Formula  Symmetry  System  Theory  Remark  Result
(100)-oriented HfRuSi surface  Pnma  12.7 Å thick  r²SCAN+D3(BJ)-ATM  -  electronic DOS in a window of about ±0.2 eV centered on the Fermi energy 0.604 states/eV per atom
(10-10)-oriented LaPdHg surface  P-62m  13.4 Å thick  r2SCAN  -  electronic DOS in a window of about ±0.2 eV centered on the Fermi energy 0.750 states/eV per atom
(100)-oriented SrCuRhSb₂ surface  P4/nmm  4.5 Å thick  WC  -  electronic DOS in a window of about ±0.2 eV centered on the Fermi energy 0.452 states/eV per atom
(100)-oriented IrRh surface  Pmmn  12.1 Å thick  MS0  doubtful  electronic DOS in a window of about ±0.2 eV centered on the Fermi energy 1.265 states/eV per atom
BaRh₂In  R-3m  -  HISS  -  electronic DOS in a window of about ±0.2 eV centered on the Fermi energy 0.582 states/eV per atom; mean Fermi speed 4.827 10⁵ m/s
PtAu₃  -  (11-20)-oriented film, approx. thickness: 7 Å, orientation: {110} (parent cubic basis), substitution: Li for outermost Au  PBEsol  doubtful  electronic DOS in a window of about ±0.2 eV centered on the Fermi energy 0.427 states/eV per atom
RhAuIn₄  -  (101)-oriented film, approx. thickness: 7 Å, orientation: {111} (parent cubic basis), substitution: Tl for outermost In  v2-sregTM  doubtful  electronic DOS in a window of about ±0.2 eV centered on the Fermi energy 0.539 states/eV per atom
LaAg₂Zn₂  -  (100)-oriented film, ~8 Å thick, indexed on the ordered crystal's axes  PBEsol  -  electronic DOS in a window of about ±0.2 eV centered on the Fermi energy 0.615 states/eV per atom
BaLaBi  I4/mmm  -  HSE06  -  electronic DOS in a window of about ±0.2 eV centered on the Fermi energy 0.879 states/eV per atom
Sc₄Ga₂O  -  (100)-oriented film, ~8 Å thick, indexed on the ordered crystal's axes, outermost Sc replaced by Y  r2SCAN  -  electronic DOS in a window of about ±0.2 eV centered on the Fermi energy 0.607 states/eV per atom
Ta2RuAl3  P63/mmc  (10-10) surface, 13.3 Å film  r2SCAN  -  electronic DOS in a window of about ±0.2 eV centered on the Fermi energy 0.595 states/eV per atom
(110)-oriented NiAu₄ surface  I4/m  8.9 Å thick  r2SCAN  -  electronic DOS in a window of about ±0.2 eV centered on the Fermi energy 0.542 states/eV per atom
(100)-oriented Ag₂CuInSe₄ surface  I-42m  14.2 Å thick  PBEsol  -  electronic DOS in a window of about ±0.2 eV centered on the Fermi energy 0.471 states/eV per atom
(11-20)-oriented BaGeAs surface  P-6m2  18.3 Å thick  r²SCAN+SOC  -  electronic DOS in a window of about ±0.2 eV centered on the Fermi energy 0.248 states/eV per atom
Au₂Cu₂SnSb  I4mm  -  HISS  -  electronic DOS in a window of about ±0.2 eV centered on the Fermi energy 0.243 states/eV per atom
SrCuGaN  P4/nmm  (100) surface, 11.2 Å film  OFR2  -  electronic DOS in a window of about ±0.2 eV centered on the Fermi energy 0.255 states/eV per atom
(100)-oriented Ti₅Ge surface  Cmmm  7.8 Å thick  HISS  -  electronic DOS in a window of about ±0.2 eV centered on the Fermi energy 0.488 states/eV per atom
LaScAl₂  P4/mmm  -  HSE06  -  electronic DOS in a window of about ±0.2 eV centered on the Fermi energy 0.407 states/eV per atom; mean Fermi speed 5.386 10⁵ m/s
(110)-oriented TiNbPdZn surface  P4mm  7.9 Å thick  MVS  -  electronic DOS in a window of about ±0.2 eV centered on the Fermi energy 0.717 states/eV per atom
(110)-oriented Co₃Cu₂Al₈ surface  Cmmm  6.5 Å thick  HSE06  -  electronic DOS in a window of about ±0.2 eV centered on the Fermi energy 0.458 states/eV per atom
Hf₂NiSi₂  P4/mbm  -  HSE06  -  electronic DOS in a window of about ±0.2 eV centered on the Fermi energy 0.276 states/eV per atom
Sr2Ag2In  C2/c  (010) surface, 9.1 Å film  PBEsol  -  electronic DOS in a window of about ±0.2 eV centered on the Fermi energy 0.640 states/eV per atom
GeSiC  I-4m2  -  PBEsol  -  electronic DOS in a window of about ±0.2 eV centered on the Fermi energy 0.220 states/eV per atom
RhNi4Cu4  I4/mmm  -  PBEsol  -  electronic DOS in a window of about ±0.2 eV centered on the Fermi energy 1.342 states/eV per atom; degree of spin polarisation around EF -16.66 %; modulus of rigidity (Hill average) 78.63 GPa; E_Hill 209.3 GPa; c11 339.8 GPa; c12 103.6 GPa
Rh2CuAl  Fm-3m  (110) surface, 6.3 Å film  rev-vdW-DF2  -  electronic DOS in a window of about ±0.2 eV centered on the Fermi energy 0.946 states/eV per atom
(001)-oriented Nb₂O₂F₃ surface  C2/c  13.4 Å thick  r2SCAN  -  electronic DOS in a window of about ±0.2 eV centered on the Fermi energy 0.309 states/eV per atom
(100)-oriented BaIrNiAs₂ surface  I-4m2  8.0 Å thick  HSE06  -  electronic DOS in a window of about ±0.2 eV centered on the Fermi energy 0.410 states/eV per atom
(311)-oriented L12 Fe₃Ge surface  -  5.4 Å thick  PBEsol  -  electronic DOS in a window of about ±0.2 eV centered on the Fermi energy 0.837 states/eV per atom; degree of spin polarisation around EF -41.25 %; largest on-site spin moment 2.662 μB
Ti₄CP₂N  P-3m1  -  PBEsol  -  electronic DOS in a window of about ±0.2 eV centered on the Fermi energy 0.460 states/eV per atom; modulus of rigidity (Hill average) 125.4 GPa; E_Hill 312.7 GPa; c11 310.3 GPa; c12 130.2 GPa; c13 150.0 GPa
Sc₂Ni₂Zn  -  (010)-oriented film, ~8 Å thick, indexed on the ordered crystal's axes, outermost Ni replaced by Co  PBEsol  -  electronic DOS in a window of about ±0.2 eV centered on the Fermi energy 0.778 states/eV per atom
(001)-oriented AuSn₂ surface  C2/c  6.4 Å thick  HISS  doubtful  electronic DOS in a window of about ±0.2 eV centered on the Fermi energy 0.477 states/eV per atom
Mg2PtPd3  Cmmm  (100) surface, 8.0 Å film  v2-sregTM  -  electronic DOS in a window of about ±0.2 eV centered on the Fermi energy 0.573 states/eV per atom